Calculated properties

crystal	system	theory	result
gaseous HfCl2(OEt)⁺	singlet, cation of: dichloro(ethoxo)hafnium	ωB97X-D3(BJ)	Hf-Cl distance (center to ligand) 2.280 Å; Hf-O distance 1.830 Å; Cl-Hf-Cl angle 112 degrees; Cl-Hf-O angle 110 degrees
intermediate of the gas-phase ligand exchange HfCl4 + Al(N(CH3)2)3 → Hf(N(CH3)2)Cl3 + Al(N(CH3)2)2Cl	spin singlet, original and newly formed bonds coexisting	ωB97X-D3(BJ)	Hf-Cl distance (bond that the reaction breaks) 2.69 Å; Hf-Cl Mayer bond order (bond that the reaction breaks) 0.43; Al-N distance (bond that the reaction breaks) 1.89 Å; Al-N Mayer bond order (bond that the reaction breaks) 0.72; Hf-N distance (bond that the reaction forms) 2.36 Å; Hf-N Mayer bond order (bond that the reaction forms) 0.49